First-principles data

At the r²SCAN level, the (310) face of cubic Na3SbO3 (space group I-43m) (Na (out of NaO) termination above O (out of NaO), Sb, Na (out of NaSb), a half layer of Na2O2, O, Na (out of NaO), Na (out of NaO), O (out of NaO), O (out of NaO) and O, from the bulk band edges) shows an electron affinity χ of 0.9 eV. At the HSE06 level, the (010) face of orthorhombic strontium aluminum sulfide (SrAl2S4) (space group Fddd) (S termination above 2 Sr, from the bulk band edges) shows an electron affinity χ of 1.1 eV. At the HSE06 level, the (0001) face of rhombohedral Ba2SrTeO6 (space group R-3) (a half layer of Sr termination above Ba, from the bulk band edges) shows an electron affinity χ of -1.2 eV. According to r²SCAN, the (010) surface of AgHgPS4 (space group Pc) (ending in S over HgS, from the bulk band edges) has an electron affinity χ of 4.2 eV. According to r²SCAN, the (010) face of orthorhombic sodium magnesium chloride (Na2MgCl4) (space group Pbam) (Na termination above Cl, from the bulk band edges) has an electron affinity χ of 1.9 eV. According to r²SCAN, the (0001) face of rhombohedral lanthanum iridium oxide (La6IrO12) (space group R-3) (3 O termination above 3 O and 3 La, from the bulk band edges) has an electron affinity χ of 4.2 eV. According to HSE06, the (001) face of tetragonal KNaPrNbO5 (space group P4/nmm) (a half layer of K termination above O, from the bulk band edges) (remark: 4f levels left out) has an electron affinity χ of 0.3 eV. According to HSE06, the (001) face of cupromolybdite (Cu3Mo2O9) (O termination above O and Mo, from the bulk band edges) has an electron affinity χ of 5.8 eV. According to HSE06, the (100) face of orthorhombic BaSi2O2N2 (space group Pbcn) (a half layer of Ba termination above O, from the bulk band edges) has an electron affinity χ of -1.3 eV. At the r²SCAN level, the (112) surface of Hf3GeO8 (space group I-42m) (ending in O over O and 2 O, from the bulk band edges) shows an electron affinity χ of 2.3 eV. At the HSE06 level, the (010) surface of BaVOF4 (space group Fdd2) (ending in F over OF, from the bulk band edges) shows an electron affinity χ of 2.4 eV. At the r²SCAN level, the (312) surface of Cu2MgIn2S5 (space group Cm) (ending in Cu2MgIn2S5 over Cu2MgIn2S5, from the bulk band edges) shows an electron affinity χ of 4.6 eV. According to HSE06, the (11-1) face of monoclinic Cs2GeSe3 (space group C2/m) (Cs termination above Se, from the bulk band edges) has an electron affinity χ of 2.1 eV. At the r2SCAN+rVV10 level, the (100) surface of LaY3Se6 (space group P21/m) (ending in Se over Y, from the bulk band edges) shows an electron affinity χ of 4.1 eV. At the r2SCAN+U level, the (100) face of monoclinic Ba2Ni2ClF7 (space group P21/m) (2 F termination above 2 F and Ba, from the bulk band edges) shows an electron affinity χ of 2.2 eV. At the HSE06 level, the (101) face of tetragonal K4Ru2OCl10 (space group I4/mmm) (a half layer of K termination above 2 Cl, from the bulk band edges) shows an electron affinity χ of 4.8 eV.